Within ωB97M-V//ωB97X-D3(BJ), the dissociative attachment process e + HfH2Cl → H + HfHCl⁻ in the gas phase (remark: not checked against measurements) is found to have a reaction threshold energy from thermochemistry at 0 K of 2.15 eV.
the gas-phase dissociative electron attachment e⁻ + ZnCpCl → ZnCl + Cp⁻ was studied in r2SCAN-D4//ωB97X-D3(BJ) (remark: not checked against measurements), where its reaction threshold energy from thermochemistry at 0 K equals 1.06 eV.
Within PBE0-D3(BJ)//ωB97X-D3(BJ), the gas-phase dissociative electron attachment e⁻ + AlMe(Me-amd) → Al(Me-amd) + CH3⁻ (Me-amd: N,N'-dimethylacetamidinato) (remark: not checked against measurements) is found to have a reaction threshold energy from thermochemistry at 0 K of 2.21 eV.
Within PBE0-D3(BJ)//ωB97X-D3(BJ), the gas-phase ion-pair formation e⁻ + AlH(NMe3) → Al(NMe3)⁺ + H⁻ + e⁻ (remark: not checked against measurements) is found to have a reaction threshold energy from thermochemistry at 0 K of 7.08 eV.
Within ωB97M-V//ωB97X-D3(BJ), the formation of the WCl⁺/NH2⁻ ion pair in electron collisions with free WCl(NH2) molecules (remark: not checked against measurements; a ground state's spin is unsure) is found to have a reaction threshold energy from thermochemistry at 0 K of 11.43 eV.
dissociative electron attachment to gas-phase BrCl producing Br⁻ and Cl was studied in PBE0-D3(BJ)//ωB97X-D3(BJ) (remark: not checked against measurements), where its reaction threshold energy from thermochemistry at 0 K equals -1.02 eV.
Within ωB97M-V//ωB97X-D3(BJ), dissociative electron capture by gaseous FeO(OH) to form the FeO⁻ anion and neutral OH (remark: not checked against measurements; unsure, as CCSD(T) disagrees; a ground state's spin is unsure; spin-contaminated) is found to have a reaction threshold energy from thermochemistry at 0 K of 2.19 eV.
dissociative electron ionisation of an isolated InO molecule into In⁺, neutral O and 2 outgoing electrons was studied in B2GP-PLYP-D3(BJ)//ωB97X-D3(BJ) (remark: not checked against measurements), where its reaction threshold energy from thermochemistry at 0 K equals 9.02 eV.
the gas-phase ion-pair dissociation e⁻ + RuH2(CO)3 → RuH(CO)3⁺ + H⁻ + e⁻ was studied in PBE0-D3(BJ)//ωB97X-D3(BJ) (remark: not checked against measurements), where its reaction threshold energy from thermochemistry at 0 K equals 9.56 eV.
Within PBE0-D3(BJ)//ωB97X-D3(BJ), the gas-phase dissociative electron attachment e⁻ + SnCl3(OiPr) → SnCl2(OiPr) + Cl⁻ (remark: not checked against measurements) is found to have a reaction threshold energy from thermochemistry at 0 K of 0.00 eV.
dissociative electron ionization of gaseous RuH2(PF3)4 to PF3, rearranged RuH2(PF3)3⁺ and 2e⁻ was studied in r2SCAN-D4//ωB97X-D3(BJ) (remark: not checked against measurements), where its reaction threshold energy from thermochemistry at 0 K equals 10.10 eV.
dissociative ionization of gaseous YH2 into YH + H⁺ + 2 e⁻ by electron impact was studied in r2SCAN-D4//ωB97X-D3(BJ) (remark: not checked against measurements), where its reaction threshold energy from thermochemistry at 0 K equals 16.59 eV.